Calculated properties

HSE06 ΔSCF on r2SCAN geometries run on amorphous InGaZnO4 of low density (4.75 g/cm³), Ga atom (with a share of the trapped electrons; neighbours O at 1.86, 1.87 and 2.00 Å; nearest metal In at 2.77 Å; 1.63 Å from the defect) at an O vacancy (charge 0; the missing O was bonded to 1 In and 1 Ga; nearest metals In at 1.6 Å, Ga at 1.6 Å, In at 3.2 Å, Zn at 3.6 Å and Ga at 3.8 Å) (remark: not checked against measurements; a learned potential made the glass) finished: ΔE_B(Ga 2p) with respect to the pristine-film Ga average = -0.07 eV
r2SCAN ΔSCF run on amorphous GaZnO_x (Ga/Zn = 1/1), Ga atom (neighbours O at 1.78, 1.84 and 1.91 Å; H at 1.67 Å; nearest metal Zn at 2.90 Å; 1.67 Å from the defect) at an O vacancy holding one H (charge -1; as H on metal; the missing O was bonded to 2 Ga and 2 Zn; nearest metals Zn at 1.9 Å, Ga at 2.1 Å, Ga at 2.1 Å, Zn at 2.2 Å and Zn at 3.2 Å) (remark: not checked against measurements; a learned potential made the glass; metals trap two of the electrons, and in HSE06 such forms are almost never as stable as charge +1; without the cell's charged background, about 0.2 eV higher per unit of positive charge) finished: ΔE_B(Ga 2p) with respect to the pristine-film Ga average = 0.16 eV
HSE06 ΔSCF on r2SCAN geometries run on GaN, Si_N defect, charge -1, atom: Ga with 3 N at 1.96 Å and 1 Si at 2.19 Å, 2.2 Å from the defect (remark: such values missed their lab check, which had only other elements) finished: binding-energy shift of the Ga 2p photoemission peak from its position in the defect-free material = -1.03 eV
r2SCAN ΔSCF run on amorphous In-Ga oxide (In:Ga = 1:1), Ga atom (neighbours O at 1.84, 1.88, 1.91 and 1.93 Å; nearest metal Ga at 2.95 Å; 2.35 Å from the defect) at an O vacancy (charge +2; the missing O was bonded to 1 In and 2 Ga; nearest metals Ga at 2.3 Å, Ga at 2.3 Å, Ga at 2.6 Å, Ga at 2.8 Å and In at 3.1 Å) (remark: not checked against measurements; a learned potential made the glass; without the cell's charged background, about 0.2 eV higher per unit of positive charge) finished: ΔE_B(Ga 2p) with respect to the pristine-film Ga average = 0.56 eV
HSE06 ΔSCF on r2SCAN geometries run on In-Ga-Zn oxide (amorphous, 2:1:1 metal atomic ratio), Ga atom (neighbours O at 1.84, 1.88, 1.88 and 1.93 Å; nearest metal In at 3.16 Å), melt-quench model no. 6, without defects (remark: not checked against measurements; a learned potential made the glass) finished: ΔE_B(Ga 2p) with respect to the pristine-film Ga average = 0.18 eV
PBEsol ΔSCF on r2SCAN geometries run on β-Ga2O3 (C2/m), C on O's site next to N on O's site, charge -1, on the O site with 3 Ga at 1.84 to 1.94 Å, atom: Ga with 1 C at 1.97 Å and 5 O at 1.97 to 2.25 Å, 2.0 Å from the defect (remark: such values missed their lab check, which had only other elements) finished: Ga 2p XPS chemical shift vs. the equivalent site in the defect-free crystal = -0.84 eV, Ga 2p binding energy minus its site-averaged value in the defect-free lattice = -0.91 eV
PBEsol ΔSCF on r2SCAN geometries run on GaAs, Cl_As defect, charge +2, atom: Ga with 3 As at 2.41 Å and 1 Cl at 2.77 Å, 2.8 Å from the defect (remark: such values missed their lab check, which had only other elements; one k-point can split like atoms by about 0.3 eV) finished: binding-energy shift of the Ga 2p photoemission peak from its position in the defect-free material = 0.90 eV
LAK ΔSCF on r2SCAN geometries run on amorphous InGaO_x (In/Ga = 1/2), Ga atom (neighbours O at 1.87, 1.97, 2.03 and 2.10 Å; H at 1.55 Å; nearest metal Ga at 2.78 Å; 1.55 Å from the defect) at interstitial H (charge -1; as H on metal; nearest metals Ga at 1.5 Å, Ga at 2.2 Å, Ga at 2.8 Å, Ga at 3.1 Å and Ga at 3.7 Å) (remark: not checked against measurements; a learned potential made the glass; usually not the lowest form at this charge; includes a lasting rearrangement of the glass; without the cell's charged background, about 0.2 eV higher per unit of positive charge) finished: ΔE_B(Ga 2p) with respect to the pristine-film Ga average = -0.52 eV